ZrNBr, nanosheet | RPBE | electron affinity 4.65 eV
SnGeBi4Te8, nanosheet, +0.75% in-plane uniaxial strain perpendicular to the shortest lattice vector | GGA-PBE | electron affinity 4.38 eV
WSSe, sheet | r²SCAN+SOC (remark: doubtful) | electron affinity 3.51 eV
Ga6TeSe2S3, sheet, -0.8% uniaxial strain along a shortest lattice vector | optB88-vdW (remark: doubtful) | electron affinity 4.04 eV